Computed values

Q: What does PET-OMat-S (machine-learned potential) give for Y₄Zr₂CN₅ (C2/m, #12)?
A: The formation energy is -1.56 eV atom⁻¹.